Calculated properties

gaseous SiMe2(nBu), name: butyldimethylsilicon
functional: G0W0@ωB97X-D3(BJ)//ωB97X-D3(BJ)
remark: not checked against measurements
ionization energy of occupied level 19, counted from the highest, degenerate levels grouped: 22.5 eV
ionization energy of occupied level 20, counted from the highest, degenerate levels grouped: 23.3 eV
ionization energy of occupied level 21, counted from the highest, degenerate levels grouped: 25.2 eV